Simulation summary

Compound & Symmetry & System & Functional & Remark & Result \\
\hline
gaseous ZnMe2(SMe2) & - & name: (dimethyl sulfide)dimethylzinc & CCSD(T)//ωB97X-D3(BJ) & not checked against measurements; the ion is at best metastable; a dipole-bound anion wouldn't show in this basis & AEA (anion consists of loosely bound fragments) 0.06 eV \\
intermetallic Al$_{5}$W & P6$_{3}$22, No. 182 & pair made of an oxygen interstitial and a vacant aluminum site, vacancy on the 6g Al site & DFT-PBEsol & not checked against measurements & ΔE$_{f}$ relative to the most stable O site (Al-rich limit set by E$_{f}$ = 0 for a native defect) 1.47 eV; ΔE$_{f}$ relative to the most stable O site (W-rich limit set by E$_{f}$ = 0 for a native defect) 0.98 eV; defect formation energy relative to the lowest-energy O site, with chemical potentials halfway between their extremes 1.23 eV \\